Simulation summary

DFT (LDA) run on Mg₂PtO₄ in Imma, neutral oxygen vacancy (V(O)) (next to 3 Mg and 1 Pt), cell size N_atoms = 28 finished: calculated widest gap near the Fermi level = 0.844 eV, calculated gap between filled and empty levels = 0.844 eV
WC run on (100) PtNiGeSi surface in Pmn2₁, slab thickness = 3.6 Å (remark: doubtful: it includes the strain energy of another functional's geometry) finished: surface energy = 1.52 J/m2
LDA (VWN) run on (111) face-centered cubic palladium surface, slab thickness = 8.9 Å (remark: doubtful: it includes the strain energy of another functional's geometry) finished: surface energy = 1.95 J/m2 [expt.: Pd (fcc, Fm-3m): mean surface energy = 2.1 J/m²]
GFN1-xTB (tight binding) run on Cu₃AgBr₄ in P4̄3m finished: bulk modulus = 48 GPa